DFT results

compound & system & method & remark & result \\
\hline
the reaction Al(CH3)2Cl* + RuF5* → Al(CH3)2ClF* + RuF4* on Al-terminated RuAl(100) & - & r2SCAN+rVV10//rev-vdW-DF2 & this method puts whole depositions too far uphill & energy change of the surface reaction, each species adsorbed on its own -2.06 eV \\
single ruthenium atom adsorbed on the Al/Ru-terminated (112) face of Ru$_{2}$Al$_{3}$ in the Os$_{2}$Al$_{3}$ structure & unreconstructed, termination with the lowest surface energy & DFT-r2SCAN & this method missed its lab check on pure metals' adatoms; uses lower magnetic states in which it wasn't relaxed; this ideal face wouldn't be stable in equilibrium & E$_{m}$ (∥ [$\bar{1}$10]) 1.39 eV; diffusion activation energy Q = E$_{f}$ + E$_{m}$ along [$\bar{1}$10], stoichiometric crystal at 300 °C 2.44 eV \\
(10$\bar{1}$0) surface of AlN with one NH$_{2}$ group bound to each outermost aluminum atom and one hydrogen atom to each outermost nitrogen atom & Si atom (in C3H9Si; bonded to 3 C, and to N of the surface) of the adsorbed product of the step N-H* + SiMe3(NMe2) → N-SiMe3* + HNMe2, surface concentration Γ = 1.08 nm⁻² & r2SCAN ΔSCF on r2SCAN+rVV10 geometries & its lab check passed, but had no case like this; the product may have lower forms & Si 2p3/2 XPS peak position on a binding-energy scale zeroed at the adsorbate-free surface's vacuum level and calibrated with one measured line 104.66 eV \\
H-terminated Si(100)-(2×1), one H per dimer atom, after substituting Cl for 6.8 H per nm² & removal of one surface atom as SiCl(g), A = 1.18 nm² per surface cell & rev-vdW-DF2//r2SCAN+rVV10 & not checked against measurements; an upper bound & removal energy of the most easily removed site found, with surface species providing any ligands 5.73 eV \\
gaseous TeH(SH)⁻ & doublet, anion of: hydrido(sulfanyl)tellurium & ωB97X-D3(BJ) & - & Te Hirshfeld charge -0.44 e; Hirshfeld charge q of the H atom bonded only to the central Te -0.04 e; SH group Hirshfeld charge -0.52 e; unpaired spin population on tellurium from Hirshfeld analysis 0.57; Hirshfeld spin population on the terminal H atom bonded to the central Te 0.01; Hirshfeld spin population on the sulfanyl ligand 0.42 \\
(111) face of β-PbF$_{2}$ & reaction Pb* + F* + Si(CH3)3(OCH3)(g) → Pb(OCH3)* + SiF(CH3)3(g) at a top Pb atom (originally bonded to 7 F), A = 1.35 nm² per surface cell & ωB97M-V//r2SCAN+rVV10 & not checked against measurements & energy of reaction for ligand uptake 0.05 eV \\
Yb-substituted m-phase HfO$_{2}$ (P21/c) with an Yb cation fraction of 18.8% and a compensating O-vacancy fraction of 4.69% & zero stress, one Hf$_{26}$Yb$_{6}$O$_{61}$ special quasirandom structure (SQS) & DFT-PBEsol & not checked against measurements; 4f levels left out & calculated band-gap energy (counting any defect levels) 3.69 eV \\
gas-phase dissociative electron attachment e⁻ + InH(OMe)2 → InH(OMe) + OCH3⁻ & - & ωB97M-V//ωB97X-D3(BJ) & not checked against measurements & 0 K thermochemical threshold energy 1.63 eV \\
gas-phase reaction Al(CH3CH2CH2CH2)(CH3)2 → Al(C2H5)(CH3)2 + C2H4 & - & RPBE//PBE0-D3(BJ) & the same calculation in ωB97M-V missed its lab check on main-group barriers & enthalpy of activation at 298 K for a single step 140.2 kJ/mol \\
amorphous Si$_{2}$N$_{2}$O network & reaction Si-O + HBr → Si-Br + H-O of one molecule with one Si-O bond, activated complex for one scissile bond of 1.62 Å, chosen for a low-energy TS, Si under attack linked to 2 O and 2 N, leaving-group O linked to 2 Si at 120° to that bond & r2SCAN+rVV10 & a learned potential made the glass; the attacked bond doesn't fully break; a higher saddle may lie on the way & attacked-Si Bader charge 3.12 e; Bader charge q(O) of the leaving atom -1.56 e; Bader effective charge of the Br atom originating from the molecule -0.63 e; transferred-H Bader charge 0.60 e \\
Br–Ru pair (neutral atoms, isolated) & pair energy minus the sum of the isolated-atom energies, lowest state found & scalar-relativistic r2SCAN & not checked against measurements & V(r = 0.3 Å) 9521.8 eV; V(r = 0.35 Å) 6361.5 eV; V(r = 0.4 Å) 4469.5 eV; V(r = 0.45 Å) 3223.4 eV; V(r = 0.5 Å) 2294.6 eV; V(r = 0.6 Å) 1240.0 eV \\
one Zn atom on free-standing monolayer 1H-MoS2 with two neighbouring empty S columns & at the transition state for passing through & r2SCAN+rVV10 & - & vertical distance from the sheet midplane 0.22 angstrom; Q$_{B}$(Zn) 0.04 e; Hirshfeld moment on Zn 0.00 Bohr magnetons; net magnetic moment (spin) 0 Bohr magnetons; minimum Zn–Mo distance 2.36 angstrom; minimum Zn–S distance 2.42 angstrom \\